First-principles data

[DFT (PBEsol)] a single Mo adatom on two layers of pseudomorphic Ru on Cu(111) (remark: the adatom is partly embedded, or the surface buckles under it; probably depends on the cell's size; the added element's arrangement is assumed): energy change upon incorporation by exchange with a surface atom = -0.069 eV